r²SCAN predicts that the (110) surface of Sr2ZnGe2OS6 (space group P-421m) (ending in half a plane of Zn over 2 S) has a surface relaxation Δz of the outer Zn atoms (relative to the slab center, outward positive) of -1.03 Å. HSE06 gives the F_Te defect in monoclinic Cu2MgSiTeSe3 (space group Cm, #8) a transition level (1+/1-) above Ev of 1.24 eV and a transition level (1+/1-) below Ec of 0.54 eV.